DFT results

Formula, Symmetry, System, Functional, Remark, Result
cubic Hg3BeS4, P-43m, under 0.5 GPa pressure, r2SCAN, -, hole effective mass (harmonic mean over directions) 0.876 m0; median optical transition energy 4.748 eV
triclinic CH7F5N6O2S, P-1, under 1 GPa pressure, LDA, doubtful, hole effective mass (harmonic mean over directions) 9.044 m0
triclinic C4H12F4O2Se2Sn2, P-1, under 1 GPa pressure, r2SCAN+D3(BJ), -, hole effective mass (harmonic mean over directions) 2.042 m0
BaCrO4, I41/a, -, TM, -, hole effective mass (harmonic mean over directions) 2.459 m0